DFT results

Calculations on a Ga3P2Sb(010) slab (Imm2) (12.2 Å film) with RPBE yield a surface formation energy of 0.64 J m⁻².
With DFT (PBEsol), we obtain for the (001) surface of rock-salt CdS (Fm-3m) (13.6 Å film) a surface formation energy of 0.39 J m⁻².
With DFT (PBE), we obtain for a B2 W0.5Mo0.5(110) slab (13.3 Å film) (remark: doubtful: it includes the strain energy of another functional's geometry) a surface formation energy of 3.05 J m⁻².
Calculations on a (111) slab of manganese (Mn) (Fm-3m) (6.1 Å film) with revPBE (remark: doubtful: it includes the strain energy of another functional's geometry) yield a surface formation energy of 2.59 J m⁻².
Calculations on a (100) slab of indium bismuthide (InBi) (P4/nmm) (9.9 Å film) with SevenNet-l3i5 (machine-learned potential) yield a surface formation energy of 0.27 J m⁻².
With PET-OMat-S (machine-learned potential), we obtain for a Pt2Mo-type VNi2(110) slab (6.1 Å film) a surface formation energy of 2.35 J m⁻².
With revPBE, we obtain for the (100) surface of WMoSi4 (C2/m) (7.8 Å film) (remark: doubtful: it includes the strain energy of another functional's geometry) a surface formation energy of 2.39 J m⁻².
Calculations on the (110) surface of WP2 (C2/m) (11.6 Å film) with DFT (PBE) (remark: doubtful: it includes the strain energy of another functional's geometry) yield a surface formation energy of 1.33 J m⁻².
Calculations on a rocksalt magnesium selenide(110) slab (9.7 Å film) with WC (remark: doubtful: it includes the strain energy of another functional's geometry) yield a surface formation energy of 0.85 J m⁻².
Calculations on a La2GaAl2As(010) slab (Imm2) (6.5 Å film) with MACE-MPA-0 (machine-learned potential) yield a surface formation energy of 0.84 J m⁻².
Calculations on a (110) slab of aluminum antimonide (AlSb) (6.5 Å film) with SevenNet-0 (machine-learned potential) yield a surface formation energy of 0.42 J m⁻².
Calculations on a CsFe2SiAs(100) slab (I4mm) (5.5 Å film) with DFT (PBEsol) yield a surface formation energy of 0.86 J m⁻².
Calculations on a TiNiGe(010) slab (Pnma) (5.6 Å film) with DFT (PBE) yield a surface formation energy of 2.16 J m⁻².
With DFT-LDA, we obtain for an ordered In0.25Al0.75N(11-20) slab (P3m1) (6.4 Å film) (remark: doubtful: it includes the strain energy of another functional's geometry) a surface formation energy of 1.92 J m⁻².
Calculations on a L12 lanthanum tristannide(111) slab (Pm-3m) (8.3 Å film) with SevenNet-l3i5 (machine-learned potential) yield a surface formation energy of 0.35 J m⁻².
Calculations on the (010) surface of FeB4 (Pnnm) (7.9 Å film) with r2SCAN meta-GGA (remark: doubtful: it includes the strain energy of another functional's geometry) yield a surface formation energy of 3.71 J m⁻².
With DFT (PBE), we obtain for a Ta4V(010) slab (Fmmm) (9.2 Å film) (remark: doubtful: it includes the strain energy of another functional's geometry) a surface formation energy of 2.49 J m⁻².
With DFT (PBE), we obtain for a h-zirconium ruthenium phosphide(10-10) slab (P-62m) (11.1 Å film) (remark: doubtful: it includes the strain energy of another functional's geometry) a surface formation energy of 2.24 J m⁻².
With DFT (PBEsol), we obtain for the (11-20) surface of ZnGeAs2 (R3m) (6.0 Å film) a surface formation energy of 0.63 J m⁻².
Calculations on a Ti4O5(100) slab (I4/m) (13.3 Å film) with DFT (PBE) yield a surface formation energy of 1.23 J m⁻².
Calculations on the (001) surface of Co (Fm-3m) (5.3 Å film) with revPBE (remark: doubtful: it includes the strain energy of another functional's geometry) yield a surface formation energy of 2.73 J m⁻². Experimentally, Co (Fm-3m) has a mean surface energy of 2.282 J/m² (high temperature, near melting point).
With PET-OMAD-S (machine-learned potential), we obtain for an InGa3AlAs5(010) slab (Cm) (8.3 Å film) a surface formation energy of 0.62 J m⁻².
Calculations on the (100) surface of TaVN2 (Imm2) (5.7 Å film) with r2SCAN+rVV10 (remark: doubtful: it includes the strain energy of another functional's geometry) yield a surface formation energy of 3.71 J m⁻².
With MACE-MPA-0 (machine-learned potential), we obtain for the (010) surface of Ta2O5 (Cmmm) (13.0 Å film) a surface formation energy of 0.69 J m⁻².